| crystal | symmetry | functional | remark | E_f [eV/atom] |
|---|---|---|---|---|
| Ta3SnO8 | P2 | DFT (r2SCAN) | - | -2.64 |
| W₂CoNiSi₂ | R-3m | AM05 | doubtful: it includes the strain energy of another functional's geometry | 0.13 |